Relaxed structures from a DFT study of a Si dangling bond (backed by three O) near the interface of SiO2 on Si0.75Ge0.25(001) strained to Si

They can include metastable forms and reference structures, such as a clean host or a free molecule. Learned potentials proposed many of the starting structures, and made any amorphous part.

A reaction's end (Ge20H9NO69Si113), relaxed in r2SCAN:
212
Lattice="10.8886 0 0 0 10.8886 0 0.5327 0.1803 30.2467" pbc="T T T"
O 8.329 2.725 0.244
O 2.823 8.208 0.166
Si 4.401 4.123 0.638
Si 1.658 7.122 0.61
Si 3.944 9.33 0.634
Si 1.295 1.277 0.692
Si 9.158 9.122 0.737
Si 7.251 1.582 0.758
Si 9.45 3.79 0.828
Si 7.465 7.395 0.755
Si 2.811 5.423 1.845
Si 5.59 8.211 1.94
Si 2.835 0.052 1.972
Si 8.331 5.537 1.961
Si 0.101 8.224 1.976
Si 5.685 2.782 2.053
Si 8.294 10.862 2.086
Si 0.05 2.603 2.161
Si 4.222 1.413 3.326
Si 1.501 4.07 3.309
Si 4.209 6.783 3.254
Si 1.477 9.57 3.348
Si 7.006 4.164 3.392
Si 9.706 6.816 3.375
Si 6.859 9.559 3.403
Si 9.615 1.286 3.513
Si 2.876 8.18 4.65
Si 2.879 2.768 4.707
Ge 5.538 5.456 4.739
Si 8.301 8.195 4.708
Ge 5.514 0.029 4.785
Si 8.315 2.765 4.774
Ge 0.144 5.413 4.753
Ge 0.126 10.833 4.84
Ge 1.523 1.404 6.149
Ge 1.541 6.838 6.122
Ge 6.948 6.847 6.142
Si 4.16 9.506 6.137
Ge 6.936 1.417 6.171
Si 4.195 4.085 6.151
Si 9.666 4.066 6.176
Si 9.614 9.484 6.187
Si 5.551 2.762 7.544
Si 8.306 5.435 7.517
Si 2.873 5.452 7.536
Si 5.547 8.199 7.526
Si 11.008 8.156 7.524
Si 2.848 10.878 7.527
Si 8.296 10.892 7.542
Si 11.018 2.732 7.556
Si 4.189 1.385 8.867
Si 9.641 1.373 8.914
Si 1.518 4.075 8.89
Si 6.952 4.087 8.895
Si 4.207 6.834 8.906
Si 9.655 6.795 8.877
Si 1.48 9.516 8.882
Si 6.92 9.54 8.891
Si 8.299 8.165 10.216
Si 2.885 2.742 10.267
Si 8.301 2.748 10.288
Ge 5.574 5.44 10.287
Ge 11.005 5.407 10.268
Si 2.851 8.202 10.271
Ge 5.527 10.913 10.267
Ge 10.997 10.86 10.292
Si 9.598 9.473 11.645
Ge 1.536 1.371 11.674
Ge 6.894 1.417 11.702
Si 4.221 4.069 11.693
Si 9.658 4.065 11.699
Ge 1.514 6.793 11.672
Ge 6.979 6.833 11.692
Si 4.166 9.568 11.677
Si 11.04 2.717 13.042
Si 10.938 8.103 13.009
Si 5.556 8.236 12.991
Si 8.226 10.824 12.986
Si 2.911 5.432 13.067
Si 8.336 5.431 13.092
Si 2.86 10.904 13.13
Si 5.537 2.781 13.162
Si 9.611 1.289 14.25
Si 1.423 9.431 14.314
Si 1.554 4.052 14.404
Si 4.269 6.887 14.368
Si 6.876 9.526 14.424
Si 6.979 4.134 14.501
Si 9.646 6.795 14.498
Si 4.184 1.416 14.56
Si 10.896 10.748 15.585
Si 8.376 2.65 15.701
Si 2.811 8.16 15.701
Ge 11.089 5.401 15.815
Ge 5.766 5.737 15.838
Si 8.261 8.211 15.797
Si 3.021 2.967 15.943
Ge 5.577 10.913 15.905
O 1.069 0.869 16.324
Si 10.079 3.607 16.988
Si 7.298 1.159 17.147
Si 4.206 4.596 17.076
Si 1.817 6.568 17.109
Si 3.958 9.612 17.106
Si 9.409 9.75 17.081
O 2.318 2.619 17.446
Si 0.812 1.996 17.459
Ge 6.926 7.18 17.497
O 3.029 5.602 17.646
O 8.37 10.904 17.646
H 3.025 10.541 17.804
O 5.014 3.971 18.345
H 9.65 3.976 18.348
O 1.103 7.213 18.423
O 9.988 8.961 18.401
O 6.803 2.005 18.454
Si 5.343 8.569 18.625
O 0.334 1.214 18.796
Si 6.321 3.407 19.101
O 7.547 4.475 19.133
Si 10.623 7.661 19.141
O 9.585 6.405 19.159
Si 8.003 6.028 19.366
O 5.963 9.852 19.47
O 4.761 7.545 19.78
Si 10.935 1.224 20.382
O 5.857 3.13 20.608
O 11.018 8.117 20.638
O 9.345 1.167 20.749
O 0.673 2.588 20.947
O 4.671 0.803 21.006
O 7.749 6.334 20.956
Si 5.66 10.42 20.962
O 0.708 10.754 20.995
O 3.262 2.96 21.212
Si 4.574 7.692 21.389
Si 4.726 2.358 21.456
O 1.639 4.994 21.55
Si 10.933 9.402 21.609
O 7.052 10.902 21.602
Si 1.804 3.381 21.771
O 3.047 7.305 21.752
O 4.94 9.223 21.793
Si 8.609 0.247 21.875
O 9.363 9.703 21.901
O 5.541 6.704 22.215
Si 7.037 6.131 22.405
Si 2.336 6.078 22.53
O 6.992 4.571 22.863
O 5.199 2.553 22.993
O 0.807 9.067 22.979
O 8.764 0.954 23.316
O 1.568 2.963 23.314
O 3.482 5.26 23.333
O 1.293 6.614 23.633
O 7.758 6.978 23.584
Si 6.199 3.526 23.825
H 2.017 3.444 24.02
H 1.584 10.943 24.026
Si 0.691 8.005 24.194
H 10.9 0.224 24.314
O 10.045 7.764 24.562
N 0.924 0.365 24.729
O 7.197 2.579 24.664
Si 8.078 1.229 24.752
H 1.036 1.369 24.765
O 5.34 4.385 24.893
Si 3.928 5.158 24.877
Si 8.591 7.231 24.952
O 7.174 10.823 25.16
O 2.744 4.26 25.545
O 4.062 6.61 25.544
O 1.49 8.518 25.475
O 9.29 1.492 25.785
O 8.707 5.823 25.761
O 7.936 8.38 25.898
O 5.42 8.859 25.971
H 2.984 10.552 26.142
Si 6.869 9.573 26.162
O 0.721 2.808 26.415
Si 2.16 9.45 26.626
Si 4.524 7.687 26.671
Si 10.142 2.278 26.907
Si 2.033 3.639 26.859
Si 8.958 5.216 27.245
O 9.317 3.632 27.27
O 3.229 8.392 27.324
O 3.108 2.665 27.567
O 5.299 4.174 27.656
O 1.073 9.947 27.727
O 6.929 10.205 27.659
O 1.666 4.861 27.839
O 5.393 6.855 27.768
O 10.184 6.058 27.921
O 5.355 1.465 27.964
O 10.377 1.218 28.112
O 7.599 5.409 28.088
Si 4.564 2.845 28.247
Si 6.014 5.474 28.342
Si 6.147 0.259 28.719
Si 0.58 5.579 28.794
Si 11.049 10.772 28.769
O 9.932 9.773 29.407
O 1.35 6.788 29.534
O 5.104 10.221 29.542
H 7.709 7.347 29.568
O 7.214 0.973 29.694
O 4.419 3.135 29.836
O 10.92 4.482 29.84
O 5.753 5.389 29.946
H 2.348 2.429 29.976
O 1.021 0.331 30.062

A reaction's end (Ge20H9NO69Si113), relaxed in r2SCAN:
212
Lattice="10.8886 0 0 0 10.8886 0 0.5327 0.1803 30.2467" pbc="T T T"
O 2.855 8.216 0.147
O 8.359 2.734 0.261
Si 4.407 4.141 0.622
Si 1.683 7.132 0.589
Si 1.268 1.258 0.677
Si 3.988 9.319 0.65
Si 7.281 1.59 0.765
Si 7.459 7.381 0.783
Si 9.134 9.114 0.764
Si 9.47 3.804 0.852
Si 2.825 5.435 1.845
Si 2.839 0.049 1.948
Si 5.69 2.786 2.035
Si 8.337 5.534 1.984
Si 0.11 8.221 1.959
Si 5.599 8.2 1.98
Si 8.297 10.865 2.11
Si 0.073 2.608 2.169
Si 4.224 1.417 3.311
Si 1.519 4.078 3.313
Si 4.213 6.776 3.277
Si 1.487 9.566 3.337
Si 7.007 4.156 3.397
Si 9.721 6.822 3.379
Si 6.866 9.565 3.427
Si 9.632 1.29 3.521
Si 2.893 2.77 4.707
Si 2.879 8.182 4.657
Si 8.316 8.199 4.718
Ge 5.511 0.037 4.79
Si 8.323 2.763 4.78
Ge 0.154 5.417 4.758
Ge 5.547 5.448 4.753
Ge 0.142 10.83 4.84
Ge 1.535 1.405 6.15
Ge 1.547 6.84 6.132
Ge 6.959 6.847 6.147
Si 4.163 9.51 6.143
Ge 6.942 1.418 6.177
Si 4.204 4.082 6.163
Si 9.673 4.068 6.179
Si 9.629 9.487 6.196
Si 8.316 5.437 7.525
Si 2.881 5.453 7.544
Si 5.555 8.202 7.528
Si 11.017 8.158 7.537
Si 2.855 10.881 7.536
Si 8.304 10.893 7.548
Si 0.138 2.733 7.557
Si 5.562 2.762 7.556
Si 4.197 1.385 8.877
Si 9.65 1.377 8.919
Si 1.524 4.075 8.897
Si 6.962 4.09 8.905
Si 4.217 6.837 8.912
Si 9.663 6.796 8.887
Si 1.49 9.52 8.893
Si 6.928 9.54 8.897
Si 8.305 8.166 10.224
Si 2.893 2.744 10.275
Si 8.312 2.751 10.298
Ge 5.583 5.445 10.295
Ge 11.014 5.407 10.277
Si 2.862 8.205 10.281
Ge 5.535 10.912 10.275
Ge 11.005 10.864 10.3
Ge 1.544 1.376 11.685
Ge 6.901 1.419 11.708
Si 4.228 4.074 11.699
Si 9.667 4.067 11.713
Ge 1.524 6.795 11.68
Ge 6.987 6.835 11.704
Si 9.605 9.476 11.65
Si 4.176 9.57 11.691
Si 10.944 8.105 13.014
Si 5.566 8.237 13.007
Si 8.233 10.825 12.992
Si 11.05 2.721 13.058
Si 2.92 5.434 13.077
Si 8.344 5.434 13.105
Si 2.867 10.907 13.142
Si 5.546 2.787 13.166
Si 9.616 1.288 14.257
Si 1.427 9.432 14.321
Si 1.565 4.059 14.421
Si 4.276 6.887 14.383
Si 6.892 9.528 14.437
Si 6.985 4.136 14.511
Si 9.657 6.801 14.51
Si 4.193 1.426 14.565
Si 10.904 10.75 15.594
Si 8.386 2.652 15.707
Si 2.81 8.16 15.71
Ge 11.099 5.412 15.832
Si 8.282 8.219 15.817
Ge 5.776 5.737 15.854
Ge 5.591 10.924 15.905
Si 3.034 2.974 15.959
O 1.08 0.894 16.297
Si 10.084 3.615 16.996
Si 4.214 4.604 17.1
Si 1.819 6.58 17.139
Si 3.965 9.624 17.088
Si 9.428 9.757 17.11
Si 7.309 1.165 17.156
Si 0.818 1.999 17.454
O 2.325 2.62 17.459
Ge 6.946 7.177 17.511
O 3.032 5.609 17.664
O 8.377 10.908 17.66
H 3.038 10.548 17.801
O 5.022 3.987 18.373
H 9.646 3.983 18.355
O 10 8.973 18.438
O 6.81 2.017 18.455
O 1.109 7.22 18.458
Si 5.34 8.569 18.6
O 0.329 1.184 18.767
Si 6.325 3.408 19.125
O 7.55 4.479 19.177
O 9.594 6.424 19.21
Si 10.636 7.679 19.191
Si 8.013 6.033 19.403
O 5.946 9.847 19.46
O 4.722 7.541 19.73
Si 10.923 1.219 20.352
O 5.853 3.094 20.623
O 9.331 1.156 20.702
O 11.039 8.141 20.689
O 0.662 2.592 20.893
O 4.652 0.773 21.027
O 7.753 6.338 20.993
Si 5.645 10.393 20.961
O 0.712 10.775 20.996
O 3.256 2.95 21.213
Si 4.535 7.661 21.339
Si 4.713 2.331 21.468
O 1.595 4.952 21.585
Si 10.944 9.441 21.647
O 7.043 10.873 21.587
O 3.005 7.278 21.695
Si 8.596 0.259 21.85
Si 1.786 3.338 21.771
O 4.933 9.177 21.773
O 9.368 9.726 21.914
O 5.477 6.628 22.135
Si 6.974 6.098 22.403
Si 2.309 6.069 22.512
O 6.966 4.537 22.856
O 5.181 2.524 23.009
O 0.806 9.161 23.048
O 8.73 1.023 23.26
O 1.546 2.826 23.285
O 3.459 5.264 23.32
O 1.288 6.65 23.609
O 7.578 6.955 23.637
Si 6.178 3.505 23.837
H 1.949 3.297 24.024
Si 0.604 8.001 24.162
O 9.934 7.707 24.334
Si 8.093 1.236 24.723
O 7.178 2.573 24.696
H 2.331 10.869 24.768
O 5.311 4.384 24.887
Si 3.903 5.167 24.861
Si 8.536 7.209 24.916
O 7.216 10.809 25.13
O 2.713 4.279 25.529
O 4.038 6.629 25.521
O 1.219 8.445 25.566
O 9.331 1.482 25.733
O 8.732 5.817 25.738
N 2.623 10.695 25.716
O 7.976 8.374 25.902
O 5.459 8.859 25.964
H 3.153 0.565 26.106
Si 6.907 9.574 26.146
O 0.757 2.746 26.412
Si 4.515 7.714 26.635
Si 2.019 9.398 26.602
Si 2.045 3.617 26.842
Si 10.157 2.26 26.878
O 9.339 3.624 27.241
Si 8.977 5.212 27.224
O 3.214 8.464 27.246
O 3.173 2.66 27.502
O 5.344 4.174 27.645
O 6.974 10.223 27.636
O 5.355 6.861 27.749
O 0.994 9.852 27.786
O 1.675 4.806 27.858
O 10.211 6.041 27.904
O 5.4 1.467 27.998
O 10.357 1.186 28.082
O 7.612 5.442 28.056
Si 4.603 2.855 28.239
Si 6.025 5.496 28.32
H 2.961 0.538 28.388
H 3.258 10.8 28.64
Si 6.219 0.258 28.727
Si 0.601 5.57 28.791
Si 10.982 10.741 28.788
O 9.846 9.769 29.427
O 1.395 6.785 29.502
H 7.701 7.344 29.594
O 5.236 10.18 29.583
O 7.292 0.987 29.679
O 4.394 3.168 29.817
H 2.317 2.375 29.921
O 10.932 4.512 29.868
O 5.764 5.403 29.926
O 0.918 0.325 30.101

A reaction's end (Ge20H9NO69Si113), relaxed in r2SCAN:
212
Lattice="10.8886 0 0 0 10.8886 0 0.5327 0.1803 30.2467" pbc="T T T"
O 2.813 8.194 0.155
O 8.328 2.701 0.254
Si 4.395 4.112 0.641
Si 1.654 7.1 0.596
Si 3.935 9.315 0.628
Si 1.27 1.271 0.71
Si 7.248 1.561 0.769
Si 9.441 3.775 0.838
Si 7.443 7.371 0.771
Si 9.123 9.101 0.766
Si 2.809 5.416 1.85
Si 5.574 8.202 1.948
Si 2.823 0.037 1.966
Si 8.318 5.518 1.97
Si 0.09 8.201 1.965
Si 5.677 2.766 2.054
Si 8.283 10.85 2.111
Si 0.05 2.611 2.179
Si 4.21 1.4 3.324
Si 1.5 4.073 3.322
Si 4.2 6.774 3.263
Si 1.468 9.551 3.341
Si 6.996 4.147 3.398
Si 9.698 6.803 3.376
Si 6.843 9.549 3.416
Si 9.615 1.279 3.522
Si 2.875 2.759 4.71
Ge 5.533 5.446 4.744
Si 2.867 8.172 4.654
Si 8.294 8.185 4.71
Si 8.31 2.756 4.781
Ge 0.138 5.411 4.762
Ge 0.125 10.819 4.84
Ge 5.501 10.911 4.793
Ge 1.534 6.834 6.131
Ge 6.944 6.838 6.145
Si 4.15 9.499 6.142
Ge 1.519 1.395 6.15
Ge 6.929 1.409 6.175
Si 4.19 4.077 6.155
Si 9.661 4.059 6.18
Si 9.609 9.476 6.189
Si 5.548 2.757 7.549
Si 2.869 5.446 7.539
Si 8.303 5.43 7.522
Si 5.543 8.193 7.526
Si 11.003 8.154 7.531
Si 2.843 10.874 7.533
Si 8.292 10.885 7.544
Si 11.015 2.725 7.557
Si 4.185 1.381 8.871
Si 9.638 1.369 8.915
Si 1.514 4.069 8.892
Si 6.949 4.084 8.9
Si 4.205 6.83 8.908
Si 9.651 6.791 8.881
Si 1.476 9.515 8.888
Si 6.916 9.534 8.893
Si 8.296 8.163 10.219
Si 2.882 2.74 10.27
Si 8.3 2.746 10.29
Ge 5.573 5.439 10.29
Ge 11.004 5.404 10.27
Si 2.851 8.201 10.273
Ge 5.526 10.911 10.268
Ge 10.994 10.86 10.296
Si 9.596 9.473 11.646
Ge 1.533 1.372 11.679
Ge 6.893 1.416 11.702
Si 4.22 4.068 11.693
Si 9.657 4.064 11.702
Ge 1.515 6.793 11.671
Ge 6.978 6.832 11.696
Si 4.166 9.568 11.68
Si 11.039 2.72 13.047
Si 10.939 8.104 13.005
Si 5.558 8.239 12.994
Si 8.227 10.826 12.989
Si 2.913 5.433 13.066
Si 8.337 5.431 13.095
Si 2.86 10.905 13.133
Si 5.539 2.782 13.16
Si 9.609 1.291 14.255
Si 1.42 9.433 14.313
Si 1.555 4.059 14.405
Si 4.27 6.889 14.368
Si 6.879 9.53 14.428
Si 6.979 4.135 14.502
Si 9.651 6.8 14.496
Si 4.186 1.419 14.559
Si 10.901 10.754 15.589
Si 8.375 2.653 15.706
Si 2.807 8.161 15.697
Ge 11.093 5.412 15.817
Ge 5.774 5.743 15.835
Si 8.276 8.221 15.797
Si 3.027 2.976 15.938
Ge 5.58 10.92 15.908
O 1.078 0.881 16.313
Si 10.082 3.616 16.983
Si 4.212 4.605 17.071
Si 1.82 6.576 17.118
Si 3.959 9.61 17.094
Si 9.42 9.757 17.091
Si 7.301 1.163 17.157
Si 0.819 2.008 17.449
O 2.325 2.629 17.442
Ge 6.95 7.177 17.49
O 3.034 5.608 17.646
O 8.375 10.908 17.652
H 3.033 10.53 17.811
O 5.025 3.976 18.333
H 9.661 3.984 18.347
O 1.114 7.219 18.436
O 10 8.97 18.411
O 6.808 2.008 18.466
Si 5.359 8.565 18.596
O 0.334 1.228 18.782
Si 6.327 3.418 19.101
O 7.558 4.481 19.13
O 9.6 6.422 19.187
Si 10.64 7.678 19.164
Si 8.018 6.033 19.374
O 5.968 9.868 19.423
O 4.793 7.54 19.758
Si 10.929 1.266 20.367
O 5.848 3.161 20.607
O 9.337 1.222 20.723
O 11.05 8.15 20.655
O 4.652 0.833 20.938
O 0.681 2.634 20.912
Si 5.65 10.452 20.903
O 7.752 6.327 20.963
O 0.691 10.799 20.994
O 3.261 3.01 21.247
Si 4.719 2.374 21.446
Si 4.589 7.702 21.363
Si 10.904 9.45 21.605
O 7.027 10.961 21.551
O 1.591 5.011 21.662
O 3.065 7.298 21.716
O 4.935 9.249 21.735
Si 8.589 0.281 21.824
Si 1.787 3.391 21.805
O 9.315 9.723 21.802
O 5.553 6.735 22.216
Si 7.037 6.134 22.411
Si 2.357 6.118 22.568
H 3.17 10.438 22.817
O 6.98 4.576 22.874
O 5.229 2.522 22.981
O 0.717 9.184 23.02
O 8.754 0.948 23.278
O 1.533 2.859 23.31
O 3.501 5.271 23.344
O 7.761 6.976 23.59
O 1.403 6.757 23.695
H 2.443 0.636 23.778
Si 6.211 3.504 23.826
N 3.155 10.802 23.761
H 4.044 0.379 23.903
H 1.943 3.311 24.057
Si 0.687 8.109 24.221
O 10.061 7.719 24.557
Si 8.097 1.202 24.725
O 7.223 2.564 24.661
O 5.332 4.335 24.902
Si 3.927 5.122 24.887
Si 8.602 7.219 24.954
O 7.178 10.806 25.141
O 2.734 4.219 25.531
O 1.371 8.71 25.532
O 4.065 6.567 25.573
O 9.323 1.43 25.753
O 8.696 5.807 25.761
O 7.959 8.376 25.9
O 5.438 8.834 25.965
Si 6.881 9.561 26.153
H 2.844 10.682 26.327
O 0.755 2.694 26.384
Si 4.543 7.666 26.666
Si 2.151 9.466 26.73
Si 2.031 3.576 26.84
Si 10.157 2.231 26.876
O 9.353 3.603 27.222
Si 8.962 5.183 27.233
O 3.241 8.38 27.305
O 3.12 2.63 27.561
O 6.932 10.201 27.648
O 5.287 4.165 27.661
O 1.627 4.789 27.817
O 5.413 6.845 27.774
O 10.179 6.03 27.92
O 1.054 9.891 27.854
O 5.37 1.46 27.98
O 10.359 1.185 28.103
O 7.606 5.353 28.087
Si 4.564 2.832 28.254
Si 6.021 5.455 28.344
Si 6.154 0.241 28.722
Si 0.576 5.538 28.785
Si 10.993 10.756 28.827
O 9.855 9.768 29.436
O 1.374 6.741 29.511
O 5.104 10.197 29.533
H 7.697 7.328 29.58
O 7.219 0.94 29.709
O 4.397 3.13 29.841
O 10.91 4.462 29.848
H 2.321 2.375 29.945
O 5.757 5.372 29.949
O 0.915 0.336 30.144

A reaction's end (Ge20H9NO69Si113), relaxed in r2SCAN:
212
Lattice="10.8886 0 0 0 10.8886 0 0.5327 0.1803 30.2467" pbc="T T T"
O 8.343 2.719 0.245
O 2.827 8.209 0.155
Si 4.404 4.132 0.627
Si 1.664 7.121 0.597
Si 3.947 9.332 0.629
Si 1.284 1.295 0.714
Si 7.26 1.576 0.749
Si 9.155 9.112 0.734
Si 9.452 3.794 0.835
Si 7.461 7.391 0.757
Si 2.818 5.43 1.844
Si 5.591 8.216 1.942
Si 2.833 0.052 1.967
Si 5.689 2.781 2.038
Si 8.328 5.536 1.965
Si 0.102 8.217 1.967
Si 8.301 10.859 2.082
Si 0.061 2.632 2.179
Si 4.224 1.417 3.318
Si 1.512 4.089 3.322
Si 4.213 6.787 3.256
Si 1.478 9.566 3.342
Si 7.005 4.159 3.39
Si 9.708 6.817 3.374
Si 6.864 9.564 3.404
Si 9.623 1.289 3.508
Si 2.886 2.771 4.708
Ge 5.541 5.455 4.74
Si 2.878 8.182 4.651
Si 8.305 8.198 4.708
Ge 5.517 0.034 4.783
Si 8.319 2.764 4.772
Ge 0.147 5.424 4.762
Ge 0.13 10.833 4.837
Ge 1.528 1.405 6.147
Ge 1.545 6.845 6.13
Ge 6.952 6.848 6.142
Si 4.164 9.51 6.136
Ge 6.939 1.419 6.173
Si 4.2 4.087 6.156
Si 9.669 4.067 6.176
Si 9.618 9.487 6.189
Si 5.556 2.764 7.549
Si 8.31 5.437 7.519
Si 2.876 5.454 7.54
Si 5.551 8.201 7.525
Si 11.011 8.162 7.532
Si 2.852 10.881 7.529
Si 8.299 10.894 7.545
Si 0.134 2.733 7.556
Si 4.192 1.387 8.871
Si 9.646 1.376 8.917
Si 1.52 4.076 8.893
Si 6.957 4.09 8.9
Si 4.212 6.837 8.909
Si 9.658 6.797 8.881
Si 1.485 9.522 8.888
Si 6.923 9.541 8.894
Si 8.301 8.167 10.221
Si 2.888 2.744 10.271
Si 8.306 2.751 10.293
Ge 5.579 5.444 10.292
Ge 11.009 5.408 10.273
Si 2.856 8.205 10.277
Ge 5.53 10.914 10.27
Ge 11.001 10.865 10.298
Si 9.602 9.475 11.648
Ge 1.539 1.376 11.683
Ge 6.897 1.418 11.705
Si 4.224 4.072 11.697
Si 9.662 4.067 11.708
Ge 1.519 6.795 11.676
Ge 6.983 6.835 11.7
Si 4.171 9.571 11.686
Si 10.941 8.104 13.012
Si 5.561 8.238 13.001
Si 8.229 10.825 12.99
Si 11.044 2.721 13.054
Si 2.915 5.434 13.073
Si 8.34 5.433 13.101
Si 2.863 10.907 13.138
Si 5.542 2.784 13.165
Si 9.612 1.288 14.257
Si 1.423 9.431 14.319
Si 1.559 4.059 14.416
Si 4.271 6.889 14.377
Si 6.886 9.528 14.433
Si 6.982 4.135 14.508
Si 9.653 6.799 14.507
Si 4.189 1.421 14.565
Si 10.901 10.749 15.593
Si 8.38 2.651 15.709
Si 2.807 8.159 15.708
Ge 11.094 5.409 15.83
Ge 5.771 5.739 15.845
Si 8.277 8.218 15.811
Ge 5.584 10.917 15.907
Si 3.027 2.972 15.953
O 1.078 0.886 16.304
Si 10.083 3.61 16.996
Si 4.209 4.603 17.088
Si 1.815 6.578 17.135
Si 3.962 9.614 17.098
Si 9.424 9.754 17.107
Si 7.303 1.159 17.155
Si 0.818 1.995 17.458
O 2.323 2.619 17.455
Ge 6.941 7.176 17.503
O 3.03 5.608 17.659
O 8.373 10.904 17.658
H 3.035 10.539 17.808
O 5.02 3.981 18.356
H 9.653 3.979 18.356
O 9.998 8.97 18.433
O 6.802 2.007 18.458
O 1.109 7.22 18.455
Si 5.343 8.563 18.613
O 0.332 1.186 18.775
Si 6.321 3.406 19.113
O 7.551 4.471 19.152
O 9.594 6.421 19.201
Si 10.635 7.677 19.187
Si 8.012 6.026 19.381
O 5.947 9.849 19.463
O 4.749 7.535 19.758
Si 10.921 1.226 20.361
O 5.843 3.111 20.613
O 9.327 1.163 20.708
O 11.04 8.14 20.685
O 0.656 2.606 20.893
O 4.642 0.789 21.008
O 7.739 6.327 20.967
Si 5.639 10.41 20.957
O 0.7 10.777 21.006
O 3.245 2.972 21.212
Si 4.553 7.673 21.366
Si 4.701 2.347 21.455
O 1.583 4.974 21.608
Si 10.93 9.437 21.648
O 7.033 10.898 21.589
O 3.025 7.281 21.72
Si 8.592 0.257 21.847
Si 1.774 3.355 21.777
O 4.926 9.201 21.781
O 9.348 9.715 21.891
O 5.509 6.67 22.188
Si 7.002 6.098 22.398
Si 2.315 6.078 22.537
O 6.97 4.536 22.848
O 5.176 2.526 22.996
O 0.774 9.158 23.054
O 8.744 0.996 23.268
O 1.528 2.835 23.284
O 3.466 5.252 23.324
O 1.319 6.677 23.65
O 7.69 6.939 23.598
Si 6.182 3.497 23.822
H 1.96 3.262 24.031
Si 0.647 8.035 24.213
O 9.997 7.715 24.496
Si 8.097 1.225 24.723
O 7.172 2.551 24.675
O 5.328 4.372 24.884
Si 3.918 5.148 24.862
Si 8.56 7.182 24.939
H 3.142 10.749 24.951
O 7.234 10.79 25.142
O 2.74 4.256 25.538
O 4.059 6.607 25.52
O 1.347 8.528 25.563
O 9.323 1.51 25.735
O 8.713 5.777 25.748
O 7.907 8.31 25.91
O 5.43 8.861 25.926
N 2.728 10.805 25.867
Si 6.887 9.552 26.143
H 9.975 10.231 26.148
H 3.076 0.706 26.387
O 0.752 2.763 26.393
H 9.861 9.565 26.45
Si 4.542 7.688 26.631
Si 2.133 9.441 26.652
Si 2.04 3.617 26.845
Si 10.167 2.263 26.88
Si 8.972 5.193 27.238
O 9.349 3.613 27.273
O 3.255 8.413 27.277
O 3.135 2.644 27.539
O 5.312 4.172 27.645
O 6.928 10.192 27.64
O 5.41 6.855 27.732
O 1.669 4.819 27.846
O 10.199 6.045 27.904
O 1.197 9.954 27.875
O 5.367 1.462 27.962
O 10.395 1.186 28.075
O 7.614 5.395 28.082
Si 4.581 2.847 28.241
Si 6.026 5.477 28.324
Si 6.163 0.249 28.709
Si 0.59 5.566 28.788
Si 11.051 10.772 28.806
O 9.927 9.751 29.396
O 1.372 6.778 29.513
O 5.117 10.219 29.538
H 7.704 7.339 29.57
O 7.235 0.965 29.678
O 4.412 3.146 29.825
O 10.92 4.491 29.849
H 2.342 2.397 29.949
O 5.748 5.399 29.927
O 0.915 0.374 30.149
